Simulation summary

formula	theory	remark	0 K thermochemical threshold energy [eV]
the gas-phase dissociative ionization e⁻ + GeHMe3 → GeHMe2⁺ + CH3 + 2 e⁻	CCSD(T)//ωB97X-D3(BJ)	not checked against measurements	10.21